Computed values

[r2SCAN on HSE06 geometries] HfO2 [Pca21], Ta on Hf's site, charge -2, spin 1/2, about C1 symmetry, nucleus: Hf with 7 O at 2.07 to 2.21 Å, 3.51 Å from the atom with the most spin (remark: this charge is never the stable one; the electron may be partly the host's own): Voronoi atomic spin population ρ = 0.005 electrons
[transition-state theory on HSE06-D3(BJ)//r2SCAN+rVV10] α-cristobalite SiO2(101) at a hydroxyl coverage of 4.9 nm⁻² (one OH per silanol Si), reaction O-SiHMe(OEt)* + H2O → O-SiHMe(OH)* + EtOH (co-reactant's ligand exchange; following O-H* + SiHMe(OEt)2 → O-SiHMe(OEt)* + EtOH; the grafted Si is bonded to one O of the surface), slab area 1.63 nm² per cell (remark: r2SCAN+rVV10 missed its lab check on barriers; a higher saddle may lie on the way): decadic logarithm of the rate of passage over the barrier (s⁻¹ per empty site) starting from gas at 1 Torr and 100 °C = -6.5, decadic logarithm of the rate of passage over the barrier (s⁻¹ per empty site) starting from gas at 1 Torr and 200 °C = -5.1, decadic logarithm of the rate of passage over the barrier (s⁻¹ per empty site) starting from gas at 1 Torr and 300 °C = -4.2, decadic logarithm of the rate of passage over the barrier (s⁻¹ per empty site) starting from gas at 1 Torr and 400 °C = -3.5, lg(k/s⁻¹) for passage over the barrier from the adsorbed state at 100 °C = -4.7, lg(k/s⁻¹) for passage over the barrier from the adsorbed state at 200 °C = -1.3